Simulation summary

Task: estimate the HSE06 on r2SCAN geometries result for a Ga atom (bonded to 5 O; 3.28 Å from the defect) at an O vacancy with one H 3.5 Å away (charge -1; as H on metal; the missing O was bonded to 3 In and 1 Zn; the metals nearest to the vacant site are Zn at 1.5 Å, Zn at 1.7 Å, Zn at 1.8 Å, Zn at 2.4 Å and Zn at 3.2 Å) in InGaZnO₄ in the amorphous state (remark: such values missed their lab check; a learned potential made the glass; metals trap two of the electrons, and in HSE06 such forms are almost never as stable as charge +1; includes a lasting rearrangement of the glass).
Answer: ⁷¹Ga QCC (C_Q) -19.9 MHz

Task: estimate the RPBE result for P substituting for Mo at the (103)[010] symmetric tilt grain boundary in C11b MoSi2 (one solute atom per 0.99 nm²) (remark: not checked against measurements).
Answer: minimum segregation energy over all sites, relative to a substitutional site in bulk MoSi₂ (negative if bound) -1.27 eV

Task: estimate the rev-vdW-DF2 on r2SCAN+rVV10 geometries result for the reaction Si-O + H2O → Si-OH + H-O of one molecule with one Si-O bond in TiSi₂O₆ in the amorphous state (at one 1.66 Å bond of the attacked SiO4 unit, selected for low transition-state energy, the leaving O bridging 1 Si and 1 Ti at an angle of 142°) (remark: the same calculation in r2SCAN+rVV10 missed its lab check on reaction energies; a learned potential made the glass; other bonds change too; the search is unsure in glasses with a metal; counted from a lower form of the glass).
Answer: product-state energy with the free molecule plus empty glass as the zero of energy (negative = more stable) -0.48 eV

Task: estimate the RPBE//rev-vdW-DF2 result for the reaction Rh(C2H4)2(acac)* → Rh(C2H4)2* + acac* on Rh(111) precovered with 5.1 C2H5 per nm² (1.57 nm² cell, acac: acetylacetonate) (remark: DFT didn't follow the whole path; the reactant is unbound in this method, so this means little).
Answer: activation energy from the adsorbed reactant 4.04 eV

Task: estimate the HSE06 on r2SCAN geometries result for an O atom (bonded to 3 Ga; 2.82 Å from the defect) at an O vacancy holding one H (charge +1; as H on metal; the missing O was bonded to 3 Ga; nearest metals Ga at 1.7 Å, Ga at 1.8 Å, Ga at 2.6 Å, Ga at 3.3 Å and Ga at 3.4 Å) in amorphous Ga-Zn mixed oxide with a molar Ga-to-Zn ratio of 5:1 (remark: such values missed their lab check; a learned potential made the glass; includes a lasting rearrangement of the glass).
Answer: ¹⁷O NMR quadrupolar coupling parameter C_Q 6.61 MHz

Task: estimate the LAK ΔSCF on r2SCAN geometries result for a metal with a share of the trapped electrons at an O vacancy (charge 0) in amorphous In-Zn oxide (In:Zn = 5:1) (remark: not checked against measurements; a learned potential made the glass; most sites may ionize in a larger cell; some sites aren't minima in HSE06; some sites include a lasting rearrangement of the glass).
Answer: average In 3d binding energy shift of the 7 In atoms coordinated by 5 O, with respect to the In average in the defect-free film -0.34 eV

Task: estimate the HISS result for interstitial H in amorphous In-Sn-Zn oxide (In:Sn:Zn = 1:1:1) (Fermi level at the conduction band minimum, against ½H2) (remark: a learned potential made the glass; the activation energy is too high, to judge by measurements on In-Ga-Zn oxides).
Answer: inter-sample standard deviation of the lowest formation energy plus the long-range migration barrier, charge state +1 0.09 eV

Task: estimate the r²SCAN result for La on Hf's site next to Y on Hf's site in HfZrO4 [Pc] (polar orthorhombic phase, Hf and Zr in alternate (001) planes, charge 0).
Answer: QTAIM charge of a single O atom 3.0 Å away from the defect centre -1.35 e, QTAIM charge of a single O atom 3.4 Å away from the defect centre -1.36 e, QTAIM charge of a single O atom 3.5 Å away from the defect centre -1.31 e, QTAIM charge of a single O atom 3.8 Å away from the defect centre -1.34 e, QTAIM charge of a single O atom 3.9 Å away from the defect centre -1.35 e and QTAIM charge of a single O atom 4.1 Å away from the defect centre -1.32 e

Task: estimate the HSE06 on r2SCAN geometries result for an O atom (bonded to 2 In and 2 Zn; 3.11 Å from the defect) at an O vacancy holding one H (charge +1; as H on metal; the missing O was bonded to 1 In and 2 Zn; nearest metals Zn at 1.7 Å, Zn at 1.9 Å, In at 2.2 Å, Zn at 3.3 Å and Zn at 3.5 Å) in amorphous In-Zn oxide (In:Zn = 1:1) (remark: such values missed their lab check; a learned potential made the glass).
Answer: ¹⁷O NMR quadrupolar coupling parameter C_Q 1.25 MHz

Q: What does r²SCAN give for an O atom (bonded to 3 Ga; 3.67 Å from the defect) at an O vacancy (charge +2; the missing O was bonded to 3 Ga; nearest metals Ga at 1.9 Å, Ga at 1.9 Å, Ga at 2.0 Å, Ga at 3.1 Å and Ga at 3.2 Å) in Ga₂O₃ in the amorphous state (remark: not checked against measurements; a learned potential made the glass; without the cell's charged background, about 0.2 eV higher per unit of positive charge; with the core hole its sign may differ)?
A: The O 1s binding energy shift in the initial-state approximation, relative to the O mean in the pristine film is 0.39 eV and the O 1s binding energy shift without final-state effects, relative to the same atom in the absence of the defect is -0.03 eV.

Task: estimate the rev-vdW-DF2 result for HI* on Si-terminated NiSi₂(111) precovered with 15.6 Si*/nm² (1.15 nm² surface supercell) (remark: this method missed its lab check on clean surfaces; an adsorbed state may be short-lived).
Answer: adsorption energy (negative values indicate binding) -0.24 eV and change in adsorbate binding energy from the clean surface (positive = weakened, negative = strengthened) 0.04 eV

Q: What does TASK give for a single Ge vacancy in the near-interface region of GeO₂ on (001)-oriented Ge (5.1 Å into Ge from interface 1, 4-fold Ge-coordinated site) (remark: one site in one model; a nearby site is lower; a lower state of another sort isn't counted; not converged with the cell's size; the same calculation in HSE06 missed its lab check)?
A: The spacing of the (q/q−1) and (q+1/q) charge transition levels, U_eff = ε(q/q−1) − ε(q+1/q), at q = -3 is 0.25 eV.

Q: What does RPBE on r2SCAN geometries give for Au_Pt in PtAl₂ [Fm3̄m, #225] (element-rich limits at μi = μi(pure element) or where a vacancy formation energy reaches zero, other compounds neglected) (remark: not checked against measurements)?
A: The heat of solution of bulk gold at the Pt-rich limit is 1.29 eV and the heat of solution of bulk gold at the Al-rich limit is -1.35 eV.

Q: What does rev-vdW-DF2 give for Cp adsorbed on Al-terminated NiAl(100) (remark: this method missed its lab check)?
A: The formation energy referenced to gas-phase CH₄ and H₂ is 3.73 eV.

Task: estimate the HSE06 result for Oᵢ-Oᵢ in hexagonal La₂O₃ [P3̄m1, #164] (charge -1, spin 1/2, about C1 symmetry, nucleus: O with 4 La at 2.34 to 2.42 Å and 1 O at 2.49 Å, 2.49 Å from the atom with the most spin) (remark: this charge is never the stable one).
Answer: principal component of A(¹⁷O) with the smallest absolute value -3.02 MHz, ¹⁷O principal hyperfine coupling constant (middle by magnitude) -3.15 MHz, ¹⁷O A-tensor eigenvalue of largest magnitude -52.0 MHz and core correction A1c to the ¹⁷O Fermi-contact hyperfine coupling 14.0 MHz

Task: estimate the r2SCAN with HSE06 band edges result for Pdᵢ in GaAl₃P₄ [P4̄3m, #215] (ordered alloy, at the chemical-potential limit that minimizes the defect formation energy, μ_Pd = -0.74 eV referenced to the element) (remark: a lower state may be missing; not checked against measurements).
Answer: formation energy at the VBM for charge state +2 1.41 eV, formation energy at the VBM for charge state +1 1.50 eV, formation energy at the VBM for charge state 0 1.61 eV and ΔHf (EF = E_VBM + Eg/2) 1.61 eV

Q: What does PBEsol give for a Zn adatom on Ti(0001) (remark: the program warned about an electronic state)?
A: The d_min(adatom–Ti) at the saddle point of the lowest-energy hopping path is 2.55 Å, the vertical distance above the clean surface's outermost atom at the saddle of the minimum-barrier hop is 1.97 Å and the absolute Hirshfeld spin moment of the adatom at the saddle point of the easiest hop is 0.01 μB.

Q: What does HSE06 on r2SCAN geometries give for an In atom (neighbours O at 2.06, 2.15, 2.20 and 2.25 Å; H at 1.77 Å; nearest metal Zn at 3.03 Å; 1.77 Å from the defect) at an O vacancy with one H 2.6 Å away (charge -1; as H on metal; the missing O was bonded to 2 In and 2 Zn; the metals nearest to the vacant site are Zn at 1.6 Å, In at 1.9 Å, In at 2.1 Å, Zn at 2.5 Å and Zn at 3.5 Å) in amorphous indium gallium zinc oxide with an atomic ratio of In:Ga:Zn = 2:1:1 (remark: such values missed their lab check, which had only other elements; a learned potential made the glass; metals trap two of the electrons, and in HSE06 such forms are almost never as stable as charge +1)?
A: The indium-115 quadrupolar coupling C_Q is 258 MHz and the electric-field-gradient (EFG) asymmetry η is 0.70.

Q: What does r2SCAN+rVV10 give for S/Au(100) with 11.9 S atoms nm⁻² adsorbed on the originally clean surface (surface unit cell of 1.34 nm²) (remark: a rebuilt layer, which a real surface needn't reach; from a provisional projection)?
A: The mean ICOHP per S-Au bond, added S with 3 Au neighbors is -3.04 eV and the mean ICOBI per S–Au bond, added S with 3 Au neighbors is 0.48.

Q: What does HISS + one-dimensional multiphonon theory with HSE06 coupling give for Mg on Si's site next to Si on C's site in 4H-SiC [P63mc] (on the hexagonal site of Si and the quasi-cubic site of C, net spin 1 μB at charge +1 and 0 μB at charge 0, in a metastable form at charge 0) (remark: it has rearranged away from the named sites; one charge is never the lowest (negative U); other routes probably dominate; such values missed their lab check badly, and real capture can be far faster)?
A: The electron-capture cross section of the +1 charge state at 300 K, direct multiphonon process is 4.3e-24 cm².

Task: estimate the HSE06 result for Ga on Mg's site next to Ga on Mg's site in MgO [Fm-3m] (in its lowest form at each charge) (remark: the pair may not be bound; not checked against measurements).
Answer: ε(+2/0) − E_VBM at ΔV/V = -1.5% (hydrostatic) 5.374 eV, ε(+2/0) − E_VBM at ΔV/V = +1.5% (hydrostatic) 5.184 eV, defect level (+2/0) above Ev with -2% biaxial strain in the (001) plane, in the energetically preferred orientation 5.413 eV, defect level (+2/0) above Ev with +2% biaxial strain in the (001) plane, in the energetically preferred orientation 5.092 eV, (+2/0) charge transition level above the VBM at -1% strain under uniaxial stress along [110], most favorable defect orientation 5.277 eV and (+2/0) charge transition level above the VBM at +1% strain under uniaxial stress along [110], most favorable defect orientation 5.185 eV

Q: What does optB86b-vdW on r2SCAN geometries give for Cd_Si in Pd₂Si [P6̄2m, #189] (lowest-energy inequivalent site) (remark: not checked against measurements)?
A: The solution energy of Cd relative to bulk Cd and bulk Si is 1.12 eV.

Q: What does LDA give for tin-doped ZrO₂ in the polar Pca2_1 phase, Sn on 6.25% of cation sites ((111) layer under equibiaxial strain of 0%, one Zr₃₀Sn₂O₆₄ special quasi-random cell, domain-wall-free switching with interchange of spacer and polar sublayers) (remark: not checked against measurements)?
A: The polarization switching barrier is 36.8 meV per formula unit, the energy difference between the reversed and initial states at fixed dopant positions is 0.0 meV per formula unit and the switched charge density along c divided by two (Ps) is 55.1 μC/cm².

Task: estimate the HSE06+D3(BJ) result for an O dangling bond (backed by two Hf) with Cl in place of the O near the interface of amorphous HfO2 on monolayer WS2 (at a depth of 1.2 Å in amorphous HfO₂ from interface 1) (remark: one site in one model; shallow levels aren't counted).
Answer: stable charge state across the band gap of monolayer WS₂ 0.00 e

Task: estimate the HSE06 on r2SCAN geometries result for an O atom (bonded to 4 In at 2.12 to 2.40 Å) in amorphous indium gallium zinc oxide with an atomic ratio of In:Ga:Zn = 4:1:1 (non-defective cell, melt-quench realization 5) (remark: such values missed their lab check; a learned potential made the glass).
Answer: ¹⁷O NMR quadrupolar coupling parameter C_Q -3.58 MHz

Q: What does LAK on r2SCAN geometries give for an O atom (bonded to 1 In, 1 Ga and 2 Zn; 3.37 Å from the defect) at an O vacancy (charge +2; the missing O was bonded to 1 In, 1 Ga and 1 Zn; nearest metals Zn at 2.3 Å, In at 2.4 Å, Ga at 2.6 Å, In at 3.0 Å and In at 3.2 Å) in amorphous indium gallium zinc oxide with an atomic ratio of In:Ga:Zn = 2:3:1 (remark: such values missed their lab check; a learned potential made the glass; includes a lasting rearrangement of the glass; the sign means little, as η is near 1)?
A: The ¹⁷O NMR quadrupolar coupling parameter C_Q is -2.93 MHz.

Task: estimate the PBEsol result for a 4-atom Cu cluster on TiN(111) terminated by a complete NH layer at the positions of the next N layer (no reaction with the surface) (remark: the same calculation in r2SCAN+rVV10 missed its lab check; rests on an intact structure that is metastable against reacting with the surface; an idealized termination).
Answer: E(heaped or upright) − E(flat-lying) -0.84 eV

Q: What does DD-r2SCAN give for S_C-B_C in cubic diamond (C) (lowest formation energy configuration for each q)?
A: The E(0/+) - E_VBM is 3.89 eV, the dε(+1/0)/dP, referenced to the VBM is 4 meV/GPa and the d[EC − ε(+1/0)]/dP is 2 meV/GPa.

Task: estimate the HSE06 result for a Zn vacancy with added 2 H near the interface of amorphous Al2O3 on ZnO(11-20) (2.3 angstroms inside the ZnO from interface 1) (remark: one site in one model; the defect moves or rebonds away from this site; not checked against measurements).
Answer: binding energy (positive if bound) relative to 2 separate atoms of interstitial H 5.5 Å into the ZnO (Fermi level at the VBM of ZnO) 2.09 eV

Task: estimate the r²SCAN result for Cd on B's site in zinc-blende BP [F-43m].
Answer: QTAIM charge of the Cd atom with the defect in the +1 charge state 0.43 e, QTAIM charge of the Cd atom with the defect in the 0 charge state 0.41 e and QTAIM charge of the Cd atom with the defect in the -1 charge state 0.37 e

Task: estimate the r²SCAN result for Ge on Si's site next to interstitial C in diamond cubic Si [Fd-3m] (net spin 1 μB at charge +1 and 0 μB at charge 0) (remark: such values missed their lab check).
Answer: PL FWHM (0 K, electron capture, initial charge +1) 0.12 eV

Task: estimate the RPBE//rev-vdW-DF2 result for the loss of one Cl atom from adsorbed SiHCl to the Co/Si-terminated CoSi₂(110) surface, leaving SiH* and Cl*.
Answer: activation energy from the adsorbed reactant 0.32 eV